Computed values

* Mo(110), with half a layer of O in threefold hollows (2×1), C atom (bonded to H, O and C, and to 2 Mo of the surface) of intact adsorbed butanal, coverage 0.89 per nm²: r2SCAN ΔSCF on r2SCAN+rVV10 geometries (remark: not checked against measurements) core-level C 1s binding-energy shift (relative to C bonded to H, O and C in gaseous butanal, after adding the adsorbate-free surface's work function) -3.73 eV, initial-state part of the C 1s shift (relative to C bonded to H, O and C in gaseous butanal, after adding the adsorbate-free surface's work function) 0.44 eV, final-state (screening) part of the C 1s shift (relative to C bonded to H, O and C in gaseous butanal, after adding the adsorbate-free surface's work function) -4.17 eV
* amorphous Al2O3 with 7.2 OH per nm², reaction O-H* + Ti(NMe2)4 → O-Ti(NMe2)3* + HNMe2 (Ti(NMe2)4 = tetrakis(dimethylamido)titanium), 1.11 nm² cell, gas at 10 Pa: transition-state theory on ωB97M-V//r2SCAN+rVV10 (remark: r2SCAN+rVV10 missed its lab check on sticking probabilities; one patch of a glass that a learned potential made; other bonds change too; the slab has a lower form) Arrhenius activation energy of the reaction from the adsorbed state at 250 °C 0.38 eV, lg(k/s⁻¹) for the reaction starting from the adsorbed state, 250 °C 7.8, lg(k$_{rev}$/s⁻¹), T = 250 °C 10.8, log10 of the reaction probability at 250 °C -0.2